First-principles data

PBEsol gives cubic V3CrRu4 (Im-3m, no. 229) (remark: doubtful: the cell and its end members may not have kept one structure) an enthalpy of mixing ΔH_mix from the Pm-3m end members VRu and CrRu of -24.29 meV/atom.